H-covered Si$_{0.5}$Ge$_{0.5}$(100)(2×1) (two H per dimer, one on each atom), recoil ejection of GeH from the surface, kick along the outward normal to the group GeH as a whole, which has 2 Ge-Ge and 1 Ge-Si bonds to the surface and whose Ge lies 1.45 Å below the highest atom, 1.22 nm² cell at 0 K | r2SCAN molecular dynamics (remark: not checked against measurements) | estimated final outward KE of escaped GeH following a recoil of 8.735 eV: 0.24 eV